Simulation summary

Y3Rh2Sn (P4/mmm, tetragonal), (101)-oriented surface, 9.7-Å-thick slab
functional: PBEsol
surface energy: 1.48 J/m²

Hf2CrIn (P4/mmm, tetragonal), (110)-oriented surface, 6.9-Å-thick slab
functional: PET-OMat-S (machine-learned potential)
surface energy: 1.69 J/m²